At the DFT (r2SCAN) level, an O atom (bonded to 3 In and 1 Ga; 3.27 Å from the defect) at an O vacancy (charge 0; the missing O was bonded to 4 In; nearest metals In at 1.7 Å, In at 2.2 Å, In at 2.4 Å, In at 2.8 Å and In at 3.3 Å) in amorphous In-Ga oxide (In:Ga = 3:1) (remark: not checked against measurements; a learned potential made the glass; it may ionize in a larger cell; with the core hole its sign may differ) shows an O 1s BE shift (initial state only) vs. mean O BE of the defect-free film of -0.25 eV and an O 1s binding energy shift without final-state effects, relative to the same atom in the absence of the defect of -0.03 eV. According to DFT (r2SCAN), an O atom (bonded to 1 Ga and 3 Zn; 3.36 Å from the defect) at interstitial H (charge -1; as H on metal; nearest metals Zn at 1.6 Å, Ga at 2.6 Å, Zn at 2.7 Å, Zn at 3.0 Å and Ga at 3.0 Å) in amorphous Ga-Zn oxide (Ga:Zn = 1:5) (remark: not checked against measurements; a learned potential made the glass; usually not the lowest form at this charge; includes a lasting rearrangement of the glass; without the cell's charged background, about 0.2 eV higher per unit of positive charge; with the core hole its sign may differ) has an O 1s BE shift (initial state only) vs. mean O BE of the defect-free film of -0.30 eV and an O 1s binding energy shift without final-state effects, relative to the same atom in the absence of the defect of -0.17 eV. According to DFT (r2SCAN), an O atom (bonded to 2 Ga and 1 Zn; 3.87 Å from the defect) at an O vacancy (charge +2; the missing O was bonded to 1 Ga and 2 Zn; nearest metals Zn at 1.8 Å, Ga at 1.9 Å, Zn at 2.2 Å, Ga at 3.1 Å and Zn at 3.4 Å) in a-Ga-Zn-O (cation ratio Ga:Zn = 1:2) (remark: not checked against measurements; a learned potential made the glass; includes a lasting rearrangement of the glass; without the cell's charged background, about 0.2 eV higher per unit of positive charge; with the core hole its sign may differ) has an O 1s BE shift (initial state only) vs. mean O BE of the defect-free film of 0.09 eV and an O 1s binding energy shift without final-state effects, relative to the same atom in the absence of the defect of 0.19 eV. At the DFT (r2SCAN) level, an O atom (bonded to 1 In and 2 Ga; 2.64 Å from the defect) at interstitial H (charge -1; as H on metal; nearest metals In at 1.8 Å, In at 1.9 Å, Ga at 2.9 Å, Ga at 3.0 Å and Ga at 3.1 Å) in amorphous indium gallium zinc oxide with an atomic ratio of In:Ga:Zn = 3:2:1 (remark: not checked against measurements; a learned potential made the glass; usually not the lowest form at this charge; includes a lasting rearrangement of the glass; without the cell's charged background, about 0.2 eV higher per unit of positive charge; with the core hole its sign may differ) shows an O 1s BE shift (initial state only) vs. mean O BE of the defect-free film of 0.21 eV and an O 1s binding energy shift without final-state effects, relative to the same atom in the absence of the defect of -0.18 eV.